Calculated properties

At the DFT (r2SCAN) level, Zr substitution for Hf at the (011) twin boundary in m-HfO$_{2}$ (substituting on the most open Hf site, charge 0, one solute atom per 1.13 nm²) (remark: not checked against measurements) shows an E$_{seg}$ vs. substitutional solute in bulk HfO$_{2}$ (E$_{seg}$ < 0: segregation favored) of -0.06 eV.